First-principles data

With LC-ωPBE-D3(BJ)/SMD//B3LYP-D4, we obtain for the conversion of HF and Si(NH2)3(NHSiH3) to NH3 and SiF(NH2)2(NHSiH3) in an aqueous medium (solutes in molecular (undissociated) form, 1 M in pure water, implicit solvation only) (remark: checked against only a few measurements; the continuum hydrates HF too weakly) a Gibbs energy of reaction at 25 °C of -90.7 kJ/mol.
Calculations on the conversion of CH3C(O)OOH and SiH3F to CH3COOH and SiH2F(OH) in an aqueous medium (solutes in molecular (undissociated) form, 1 M in pure water, implicit solvation only) with DLPNO-CCSD(T)/CBS//B3LYP-D4 plus ωB97M-V/SMD solvation (remark: checked against only a few measurements) yield a Gibbs energy of reaction at 25 °C of -455.7 kJ/mol.
Calculations on the aqueous reaction H3PO4 + [Si(OH)3(OAl(OH)3)]⁻ → [P(O)(OH)2(OAl(OH)3)]⁻ + Si(OH)4 (solutes in molecular (undissociated) form, 1 M in pure water, implicit solvation only) with ωB97M-V/C-PCM//B3LYP-D4 (remark: checked against only a few measurements) yield a Gibbs energy of reaction at 25 °C of -34.6 kJ/mol.
Calculations on the conversion of CH3C(O)OOH and SiH3(GeH3) to CH3COOH and SiH2(OH)(GeH3) in an aqueous medium (solutes in molecular (undissociated) form, 1 M in pure water, implicit solvation only) with PBE0-D3(BJ)/SMD//B3LYP-D4 (remark: checked against only a few measurements) yield a Gibbs energy of reaction at 25 °C of -401.9 kJ/mol.
With ωB97M-V/C-PCM//B3LYP-D4, we obtain for the reaction of H3PO4 with Si(OH)3(OGe(OH)3) in aqueous solution to form P(O)(OH)2(OGe(OH)3) and Si(OH)4 (solutes in molecular (undissociated) form, 1 M in pure water, implicit solvation only) (remark: checked against only a few measurements) a Gibbs energy of reaction at 25 °C of 7.5 kJ/mol.
Calculations on the aqueous reaction Si(NH2)2(NHSiH3)2 + H3PO4 → SiH3(NH2) + Si(NH2)2(NHSiH3)(OP(O)(OH)2) (undissociated molecules at 1 mol/L in pure water, no explicit solvent) with r2SCAN-D4/SMD//B3LYP-D4 (remark: checked against only a few measurements) yield a Gibbs energy of reaction at 25 °C of -71.6 kJ/mol.
Calculations on the conversion of CH3C(O)OOH and GeH(OH)(SiH3)2 to CH3COOH and GeH(OH)(SiH3)(OSiH3) in an aqueous medium (solutes in molecular (undissociated) form, 1 M in pure water, implicit solvation only) with PBE0-D3(BJ)/SMD//B3LYP-D4 (remark: checked against only a few measurements) yield a Gibbs energy of reaction at 25 °C of -426.2 kJ/mol.
Calculations on the conversion of HF + Ge(OH)3(OGeF(OH)2) to GeF2(OH)2 + Ge(OH)4 in water (solutes in molecular (undissociated) form, 1 M in pure water, implicit solvation only) with DLPNO-CCSD(T)/CBS//B3LYP-D4 plus ωB97M-V/SMD solvation (remark: checked against only a few measurements; the continuum hydrates HF too weakly) yield a Gibbs energy of reaction at 25 °C of -17.6 kJ/mol.
With ωB97M-V/SMD//B3LYP-D4, we obtain for the conversion of CH3C(O)OOH and Ge(OH)(GeH3)2(SiH3) to CH3COOH and Ge(OH)(GeH3)2(OSiH3) in an aqueous medium (solutes in molecular (undissociated) form, 1 M in pure water, implicit solvation only) (remark: checked against only a few measurements) a Gibbs energy of reaction at 25 °C of -447.8 kJ/mol and an electronic energy of reaction of -454.0 kJ/mol.
Calculations on the conversion of HF and GeH3(GeH3) to GeH3F and GeH4 in an aqueous medium (solutes in molecular (undissociated) form, 1 M in pure water, implicit solvation only) with ωB97M-V/C-PCM//B3LYP-D4 (remark: checked against only a few measurements) yield a Gibbs energy of reaction at 25 °C of -23.3 kJ/mol.
Calculations on the conversion of Br2 and GaCl2(PH2)(H2O) to PH2Br and GaBrCl2(H2O) in an aqueous medium (solutes in molecular (undissociated) form, 1 M in pure water, implicit solvation only) with DLPNO-CCSD(T)/CBS//B3LYP-D4 plus ωB97M-V/SMD solvation (remark: checked against only a few measurements) yield a Gibbs energy of reaction at 25 °C of -185.3 kJ/mol.
Calculations on the conversion of NH3 and Si(OH)(NH2)2(NHSiH3) to SiH3(NH2) and Si(OH)(NH2)3 in an aqueous medium (solutes in molecular (undissociated) form, 1 M in pure water, implicit solvation only) with DLPNO-CCSD(T)/CBS//B3LYP-D4 plus ωB97M-V/SMD solvation (remark: checked against only a few measurements) yield a Gibbs energy of reaction at 25 °C of 12.0 kJ/mol.
Calculations on the conversion of SiF4 and H2O2 to HF and SiF3(OOH) in an aqueous medium (solutes in molecular (undissociated) form, 1 M in pure water, implicit solvation only) with ωB97M-V/C-PCM//B3LYP-D4 (remark: checked against only a few measurements) yield a Gibbs energy of reaction at 25 °C of 49.6 kJ/mol.
With DLPNO-CCSD(T)/CBS//B3LYP-D4 plus ωB97M-V/SMD solvation, we obtain for the conversion of Si(OH)(CH3)3 and HF to SiF(CH3)3 and H2O in an aqueous medium (solutes in molecular (undissociated) form, 1 M in pure water, implicit solvation only) (remark: checked against only a few measurements; the continuum hydrates HF too weakly) a Gibbs energy of reaction at 25 °C of -43.5 kJ/mol.
Calculations on the aqueous-phase reaction H2O2 + SiF3(N(SiH3)2) → SiF3(OOH) + SiH3(NHSiH3) (solutes in molecular (undissociated) form, 1 M in pure water, implicit solvation only) with DLPNO-CCSD(T)/CBS//B3LYP-D4 plus ωB97M-V/SMD solvation (remark: checked against only a few measurements) yield a Gibbs energy of reaction at 25 °C of 0.7 kJ/mol.
Calculations on the aqueous reaction Si(NH2)3(N(CH3)(SiH3)) + HF → SiH3(NHCH3) + SiF(NH2)3 (undissociated molecules at 1 mol/L in pure water, no explicit solvent) with PBE0-D3(BJ)/SMD//B3LYP-D4 (remark: checked against only a few measurements; the continuum hydrates HF too weakly) yield a Gibbs energy of reaction at 25 °C of -90.9 kJ/mol.